When a (11-20)-oriented Co4Pd2Ni surface (space group R3m) (d_slab = 6.4 Å) is calculated with LDA, the density of states within about 0.2 eV of the Fermi level is 1.227 states/eV per atom, the spin polarisation near the Fermi level is -68.23 % and the largest spin moment on one atom is 1.952 μB.
We ran mTASK on a (110)-oriented Ni2CuAl3 surface (space group P4/mmm) (d_slab = 6.1 Å) and found that its density of states within about 0.2 eV of the Fermi level is 0.363 states/eV per atom.
When a (10-10)-oriented Mg2Sc3Pd4 surface (space group P-3m1) (d_slab = 7.9 Å) is calculated with HISS, the density of states within about 0.2 eV of the Fermi level is 0.507 states/eV per atom.
When a (100)-oriented MoIrAl surface (space group Imma) (d_slab = 13.7 Å) is calculated with HSE06, the density of states within about 0.2 eV of the Fermi level is 0.456 states/eV per atom.
When MgTi2C (space group R-3m) is calculated with PBEsol, the density of states within about 0.2 eV of the Fermi level is 0.549 states/eV per atom and the mean Fermi velocity is 2.574 10⁵ m/s.
We ran MS-PBEl on the (100) surface of Mg4Ag3 (space group I4/mmm) (8.3 Å film) and found that its density of states within about 0.2 eV of the Fermi level is 0.327 states/eV per atom.
We ran r2SCAN on CrRh (space group P4/mmm) and found that its density of states within about 0.2 eV of the Fermi level is 0.766 states/eV per atom and its mean Fermi velocity is 4.696 10⁵ m/s.
We ran PBEsol on a (110)-oriented NbRu5Al4 surface (space group P4/mmm) (d_slab = 8.6 Å) and found that its density of states within about 0.2 eV of the Fermi level is 0.837 states/eV per atom.
We ran r2SCAN+SOC on a (100)-oriented ScHfTi2Sb2 surface (space group I4mm) (d_slab = 9.9 Å) and found that its density of states within about 0.2 eV of the Fermi level is 1.063 states/eV per atom.
We ran MVS on Ta4In (space group C2/m) and found that its density of states within about 0.2 eV of the Fermi level is 0.776 states/eV per atom.
When RhNiCuGa (space group F-43m) is calculated with PBEsol, the density of states within about 0.2 eV of the Fermi level is 0.355 states/eV per atom, the mean Fermi velocity is 4.957 10⁵ m/s, the shear modulus (Hill average) is 68.58 GPa, the Young's modulus (Hill average) is 185.1 GPa, the elastic constant C11 is 248.7 GPa and the elastic constant C12 is 183.7 GPa.
We ran HISS on a (10-10)-oriented LaIr2PdAl4 surface (space group R-3m) (d_slab = 4.9 Å) (remark: doubtful) and found that its density of states within about 0.2 eV of the Fermi level is 0.339 states/eV per atom.
When a (100)-oriented BaCuSn3 surface (space group I4mm) (d_slab = 9.8 Å) is calculated with HSE12 (remark: doubtful), the density of states within about 0.2 eV of the Fermi level is 0.187 states/eV per atom.
We ran r2SCAN on a (11-20)-oriented Ru5Co2 surface (space group R-3m) (d_slab = 5.3 Å) and found that its density of states within about 0.2 eV of the Fermi level is 1.083 states/eV per atom, its spin polarisation near the Fermi level is -9.94 % and its largest spin moment on one atom is 2.006 μB.
When Li2NiIn (space group F-43m) is calculated with r2SCAN+rVV10, the density of states within about 0.2 eV of the Fermi level is 0.450 states/eV per atom and the mean Fermi velocity is 7.050 10⁵ m/s.
We ran PBEsol on the (110) surface of Ta5Fe (space group P4/mmm) (6.7 Å film) and found that its density of states within about 0.2 eV of the Fermi level is 1.354 states/eV per atom, its spin polarisation near the Fermi level is 6.63 % and its largest spin moment on one atom is 0.976 μB.
We ran r2SCAN on a (101)-oriented film of Ta4FeRh (around 8 Å in thickness) and found that its density of states within about 0.2 eV of the Fermi level is 0.999 states/eV per atom.
When RuPt3 (space group P4/mmm) is calculated with PBEsol (remark: doubtful), the density of states within about 0.2 eV of the Fermi level is 1.141 states/eV per atom.
We ran PBEsol on the (100) surface of Ru5Ir4 (space group I4/mmm) (8.0 Å film) and found that its density of states within about 0.2 eV of the Fermi level is 1.346 states/eV per atom.
When a (101)-oriented PtAu4 surface (space group I4/m) (d_slab = 10.3 Å) is calculated with AM05, the density of states within about 0.2 eV of the Fermi level is 0.329 states/eV per atom.
When a (010)-oriented MnFeS3 surface (space group P2_1/m) (d_slab = 4.8 Å) is calculated with PBEsol (remark: doubtful), the density of states within about 0.2 eV of the Fermi level is 0.505 states/eV per atom, the spin polarisation near the Fermi level is -24.93 % and the largest spin moment on one atom is 1.974 μB.
We ran SCAN+rVV10 on a (10-10)-oriented film of MoPd5 (approximately 8 Å in thickness, {11-20}-oriented with respect to the parent hexagonal axes) and found that its density of states within about 0.2 eV of the Fermi level is 0.957 states/eV per atom.
We ran LDA on a (0001)-oriented Pt3Te8 surface (space group R-3) (d_slab = 10.8 Å) and found that its density of states within about 0.2 eV of the Fermi level is 0.438 states/eV per atom.
We ran BEEF-vdW on a (110)-oriented MgTiCuIn surface (space group P4mm) (d_slab = 10.7 Å) and found that its density of states within about 0.2 eV of the Fermi level is 0.987 states/eV per atom.
We ran HSE06 on Ta3W3Mo2 (space group Immm) and found that its density of states within about 0.2 eV of the Fermi level is 0.435 states/eV per atom.
When a (100)-oriented HfRuPdGa surface (space group I-4m2) (d_slab = 6.3 Å) is calculated with HSE06, the density of states within about 0.2 eV of the Fermi level is 0.506 states/eV per atom.
We ran vdW-DF-C09 on the (100) surface of Mg6AuZn (space group I4/mmm) (9.1 Å film) and found that its density of states within about 0.2 eV of the Fermi level is 0.346 states/eV per atom.
When a (001)-oriented film of ScAs (approximately 14 Å thick, with Ti on the outermost Sc sites) is calculated with N12-SX, the density of states within about 0.2 eV of the Fermi level is 0.401 states/eV per atom.
We ran r2SCAN on the (110) surface of W5Mo (space group C2/m) (9.0 Å film) and found that its density of states within about 0.2 eV of the Fermi level is 0.675 states/eV per atom.
We ran LDA on VTc (space group Pm-3m) and found that its density of states within about 0.2 eV of the Fermi level is 0.428 states/eV per atom and its mean Fermi velocity is 5.800 10⁵ m/s.
When Co2Cu5 (space group R-3m) is calculated with PBEsol, the density of states within about 0.2 eV of the Fermi level is 0.475 states/eV per atom, the spin polarisation near the Fermi level is -33.32 %, the shear modulus (Hill average) is 75.17 GPa, the Young's modulus (Hill average) is 198.7 GPa, the elastic constant C11 is 326.5 GPa and the elastic constant C12 is 135.8 GPa.
When the (100) surface of TaNb2Si2 (space group P4/mbm) (13.4 Å film) is calculated with SOGGA, the density of states within about 0.2 eV of the Fermi level is 0.573 states/eV per atom.